Computed values

LiCd₂SbTe in R3m, no. 160 by r²SCAN → ρ 5.18 g/cc, formation energy with respect to competing phases 77 meV/atom, cohesive energy (E_coh) 2.15 eV atom⁻¹
NaLaRhH₆ in Pmmm, no. 47 by PBEsol → ρ 4.75 g/cc, total density of states (TDOS) at EF 0.07 per eV per atom
MoP₃ in P2₁/m, no. 11 by r²SCAN → ρ 4.75 g/cc, cohesive energy (E_coh) 4.26 eV atom⁻¹, total density of states (TDOS) at EF 0.337 per eV per atom
hydrogen iodide (HI) in P4₂/n, no. 86 by r2SCAN+rVV10 → ρ 3.76 g/cc, cohesive energy (E_coh) 1.88 eV atom⁻¹; vs observed: HI (phase not stated): density = 3.58 g/cm³ (corrected to 0 K)
Th₂InH₄ in I4/mcm, no. 140 by r²SCAN → ρ 9.75 g/cc, formation energy with respect to competing phases 2 meV/atom, cohesive energy (E_coh) 3.93 eV atom⁻¹, total density of states (TDOS) at EF 0.19 per eV per atom
thallium metavanadate (TlVO₃) in Pbcm, no. 57 by r2SCAN+rVV10 → ρ 6.25 g/cc, formation energy with respect to competing phases 5 meV/atom, cohesive energy (E_coh) 5.28 eV atom⁻¹; vs observed: density = 6.09 g/cm³ (290 K)
YTe5 in P4/nmm by PBE → ρ 5.92 g/cc, formation energy with respect to competing phases 42 meV/atom, cohesive energy (E_coh) 3.29 eV atom⁻¹, total density of states (TDOS) at EF 0.46 per eV per atom
Zr2Al4C5 in R-3m by r²SCAN → ρ 4.40 g/cc, formation energy with respect to competing phases 28 meV/atom, cohesive energy (E_coh) 6.31 eV atom⁻¹, total density of states (TDOS) at EF 0.17 per eV per atom
Ti₂TcRh in Fm-3m, no. 225 by PBEsol → ρ 8.59 g/cc, total density of states (TDOS) at EF 0.33 per eV per atom
CsHgBi in P4/nmm, no. 129 by r2SCAN+rVV10 → ρ 7.72 g/cc, cohesive energy (E_coh) 1.71 eV atom⁻¹, total density of states (TDOS) at EF 0.355 per eV per atom
La₄BiO₄(SO₄)(OH)S₂ in Cc, no. 9 by r²SCAN → ρ 5.31 g/cc, cohesive energy (E_coh) 5.64 eV atom⁻¹
BaSn₂Sb₂ in P-3m1, no. 164 by r2SCAN+rVV10 → ρ 5.67 g/cc, cohesive energy (E_coh) 3.43 eV atom⁻¹
CsNb2O5(OH) in Cc by r²SCAN → ρ 4.60 g/cc, formation energy with respect to competing phases 8 meV/atom, cohesive energy (E_coh) 5.86 eV atom⁻¹
LiAsTe₂ in P3m1, no. 156 by r²SCAN → ρ 4.96 g/cc, cohesive energy (E_coh) 2.61 eV atom⁻¹
Li₂ReRuP₂ in P-4m2, no. 115 by r²SCAN → ρ 6.58 g/cc, formation energy with respect to competing phases 136 meV/atom, cohesive energy (E_coh) 4.49 eV atom⁻¹, total density of states (TDOS) at EF 0.51 per eV per atom
Hf₆Sn₂B in P-62m, no. 189 by r²SCAN → ρ 12.27 g/cc, formation energy with respect to competing phases -4 meV/atom, cohesive energy (E_coh) 6.15 eV atom⁻¹, total density of states (TDOS) at EF 0.42 per eV per atom
LiTcSn4 in I4/mcm by r2SCAN+rVV10 → ρ 7.67 g/cc, formation energy with respect to competing phases -3 meV/atom, cohesive energy (E_coh) 3.83 eV atom⁻¹, total density of states (TDOS) at EF 0.54 per eV per atom
Lu(SeO₃)F in P2₁/m, no. 11 by r²SCAN → ρ 5.56 g/cc, formation energy with respect to competing phases 2 meV/atom, cohesive energy (E_coh) 5.25 eV atom⁻¹
TlGeCl3 in R-3 by PBE → ρ 3.39 g/cc, formation energy with respect to competing phases -39 meV/atom, cohesive energy (E_coh) 2.96 eV atom⁻¹
Ba2H2Te in P-3m1 by r2SCAN+rVV10 → ρ 4.48 g/cc, formation energy with respect to competing phases 77 meV/atom, cohesive energy (E_coh) 3.50 eV atom⁻¹
Tl₄BaV₂O₈ in Cm, no. 8 by r2SCAN+rVV10 → ρ 6.81 g/cc, cohesive energy (E_coh) 5.03 eV atom⁻¹
β-AgI in P63mc by r2SCAN+rVV10 → ρ 5.63 g/cc, formation energy with respect to competing phases 22 meV/atom, cohesive energy (E_coh) 2.56 eV atom⁻¹; vs observed: density = 5.67 g/cm³ (β, wurtzite); AgI (phase not stated): cohesive energy = 108 kcal/mol
Y2BiSc3O9 in P63cm by r²SCAN → ρ 5.38 g/cc, formation energy with respect to competing phases 57 meV/atom, cohesive energy (E_coh) 6.60 eV atom⁻¹
sodium tetrafluoroaluminate (NaAlF₄) in Cmcm, no. 63 by r2SCAN+rVV10 → ρ 2.99 g/cc, formation energy with respect to competing phases 7 meV/atom, cohesive energy (E_coh) 5.04 eV atom⁻¹